{"compound": "a shorted capacitor of wurtzite Al0.67Sc0.33N (0001) between Mo(110) electrodes", "system": "8 cation planes thick, ordered alloy with zigzag chains of the rarer cation, bcc Mo strained to fit the film, abrupt single-domain model, at the interface that the polarization points away from", "method": "r2SCAN+rVV10", "remark": "not checked against measurements", "surface density of contacts between the film's N and the electrode's Mo [per nm²]": 19.3, "smallest interatomic separation between film-side N and electrode-side Mo [Å]": 2.07, "⟨d⟩ of N(film)–Mo(electrode) contacts [Å]": 2.33, "surface density of contacts between the film's Al and the electrode's Mo [per nm²]": 13.3, "smallest interatomic separation between film-side Al and electrode-side Mo [Å]": 2.66, "⟨d⟩ of Al(film)–Mo(electrode) contacts [Å]": 2.92}
{"compound": "wurtzite Ga0.67Sc0.33N(0001) capacitor with Mo-terminated MoN(0001) electrodes under short-circuit boundary conditions", "system": "8 cation planes thick, ordered alloy with zigzag chains of the rarer cation, NiAs-type MoN strained to fit the film, single domain, at the interface that the polarization points toward", "method": "r2SCAN+rVV10", "remark": "not checked against measurements; an interface reacted; the film reconstructed here", "surface density of contacts between the film's N and the electrode's Mo [per nm²]": 31.7, "smallest interatomic separation between film-side N and electrode-side Mo [Å]": 2.04, "⟨d⟩ of N(film)–Mo(electrode) contacts [Å]": 2.06, "surface density of contacts between the film's Ga and the electrode's Mo [per nm²]": 14.1, "smallest interatomic separation between film-side Ga and electrode-side Mo [Å]": 2.61, "⟨d⟩ of Ga(film)–Mo(electrode) contacts [Å]": 2.88}